Calculated properties

DFT (r2SCAN) run on Si2CN4 in Aea2, interstitial F finished: minimum F–Si interatomic distance in charge state -1 = 1.72 angstrom